Calculated properties

According to VASP (PBEsol, Makov-Payne), threefold vacancy beside Nb and Si in polar HfO2 at Δμ(O) = −4 eV has a trap depth Et for the first electron of 2.14 eV, an optical detrapping energy of the first captured electron of 3.05 eV and a binding energy (BE) of 0.640 eV.